DFT results

Ba4BiSe2 (No. 141), neutral Bi self-interstitial, 28-atom supercell, elemental reference states | BEEF-vdW (remark: doubtful: it includes the strain energy of another functional's geometry) | energy of formation -1.33 eV
AsB7P4Sb2 (No. 8), neutral Li interstitial, 42-atom supercell, elemental reference states | HSE06 hybrid DFT (remark: doubtful: it includes the strain energy of another functional's geometry) | energy of formation 1.64 eV
Al11LaRh (No. 2), neutral Al-site vacancy (next to 12 Al, 1 La and 1 Rh), 26-atom supercell, elemental reference states | r²SCAN+rVV10 (remark: doubtful: it includes the strain energy of another functional's geometry) | energy of formation 0.95 eV
AgNaSe4Y2 (No. 10), neutral Na-site vacancy, 32-atom supercell, elemental reference states | r²SCAN+rVV10 | energy of formation 3.25 eV
Ba3O9Ru2Zn (No. 164), neutral O-site vacancy (next to 2 Ru), 30-atom supercell, elemental reference states | WC (remark: doubtful: it includes the strain energy of another functional's geometry) | energy of formation 3.81 eV
Ag3AlZn3 (No. 176), neutral Al-on-Zn antisite defect, 28-atom supercell, elemental reference states | HSE06 hybrid DFT (remark: doubtful: it includes the strain energy of another functional's geometry) | energy of formation 0.17 eV
As2HfTi2Zr (No. 107), neutral As-on-Zr antisite defect, 30-atom supercell, elemental reference states | DFT (PBEsol) | energy of formation 3.54 eV
CuHfInSe3 (No. 63), neutral Cu-on-Hf antisite defect, 36-atom supercell, elemental reference states | SevenNet-0 (machine-learned potential) | energy of formation 3.96 eV
La2Ni9Sr (No. 166), neutral Ni-site vacancy (site 2 of 3), 36-atom supercell, elemental reference states | DFT (PBEsol) | energy of formation 0.63 eV
CSi13 (No. 44), neutral Si self-interstitial, C-rich case, periodic cell with 28 atoms | DFT-LDA (remark: doubtful: it includes the strain energy of another functional's geometry) | energy of formation 1.25 eV
KMgH9C2O10 (P-1), neutral Li interstitial, 46-atom cell, from the pure elements | DFT (PBEsol) | energy of formation 1.11 eV
CuSb2Sn (No. 122), neutral Sb-site vacancy, 32-atom supercell, elemental reference states | DFT (PBEsol) | energy of formation 1.79 eV
ScSn2Zr3 (No. 115), neutral C interstitial, 24-atom supercell, elemental reference states | DFT-LDA (remark: doubtful: it includes the strain energy of another functional's geometry) | energy of formation -0.97 eV
CePdSb2 (P4/nmm), neutral Pd vacancy, 32-atom cell, from the pure elements | DFT (PBEsol) | energy of formation 1.00 eV
Ni4Pd3PtSi8 (No. 6), neutral Pd-site vacancy (site 1 of 3), 32-atom supercell, elemental reference states | DFT (PBEsol) | energy of formation 2.47 eV
NbReSe8W2 (No. 44), neutral F interstitial, 24-atom supercell, elemental reference states | r²SCAN+D3(BJ) | energy of formation -0.11 eV
Al4As8Ga3In (No. 5), neutral Ga-site vacancy (site 2 of 2), 32-atom supercell, elemental reference states | r2SCAN meta-GGA | energy of formation 3.70 eV
Hg2S3Se2Zn3 (No. 160), neutral Se-on-S antisite defect (site 1 of 3), 40-atom supercell, elemental reference states | r2SCAN meta-GGA | energy of formation 0.11 eV
AsNiS (No. 198), neutral Ni-on-As antisite defect, 24-atom supercell, elemental reference states | HSE06 hybrid DFT (remark: doubtful: it includes the strain energy of another functional's geometry) | energy of formation -1.44 eV
YSc5InN7 (Cm), neutral N vacancy (site 7 of 7), 28-atom cell, from the pure elements | DFT-LDA (remark: doubtful: it includes the strain energy of another functional's geometry) | energy of formation 4.07 eV
In5PtZr (No. 123), neutral In self-interstitial, 28-atom supercell, elemental reference states | DFT (PBEsol) | energy of formation 2.05 eV
AlC2GeTi4 (No. 187), neutral Ge-site vacancy, 32-atom supercell, elemental reference states | DFT-LDA (remark: doubtful: it includes the strain energy of another functional's geometry) | energy of formation 2.67 eV
CGeHfZr (No. 187), neutral Ge-site vacancy (next to 6 Zr), 32-atom supercell, elemental reference states | DFT-LDA (remark: doubtful: it includes the strain energy of another functional's geometry) | energy of formation 2.61 eV
MoSeTe3W (No. 25), neutral W-site vacancy (next to 2 Se and 4 Te), 24-atom supercell, elemental reference states | r²SCAN+rVV10 | energy of formation 3.35 eV
CuTi2W (No. 123), neutral Cu-site vacancy, 32-atom supercell, elemental reference states | HSE06 hybrid DFT (remark: doubtful: it includes the strain energy of another functional's geometry) | energy of formation 1.52 eV
Cd4MnSe4Te (I-4), neutral Te-on-Se antisite, 30-atom cell, from the pure elements | SevenNet-0+D3(BJ) (machine-learned potential) | energy of formation 0.53 eV
orthorhombic perovskite BaO3Pb, neutral Xe interstitial, 30-atom supercell, elemental reference states | DFT-LDA (remark: doubtful: it includes the strain energy of another functional's geometry) | energy of formation 6.32 eV
Pb5SSe2Te2 (No. 71), neutral Se-site vacancy, 30-atom supercell, elemental reference states | MACE-MPA-0 (machine-learned potential) | energy of formation 1.95 eV
PdScSn (No. 190), neutral Sc-on-Pd antisite defect (10-fold site), 36-atom supercell, elemental reference states | AM05 (remark: doubtful: it includes the strain energy of another functional's geometry) | energy of formation 2.62 eV
CN2Zn (No. 166), neutral Zn-site vacancy, 32-atom supercell, elemental reference states | SevenNet-0 (machine-learned potential) | energy of formation 3.09 eV
GeSi4Sn (No. 119), neutral Ge-on-Sn antisite defect, 30-atom supercell, elemental reference states | DFT-LDA (remark: doubtful: it includes the strain energy of another functional's geometry) | energy of formation -0.21 eV
BaO12Sc2Se4 (No. 2), neutral O self-interstitial, 38-atom supercell, elemental reference states | DFT (PBEsol) | energy of formation 0.03 eV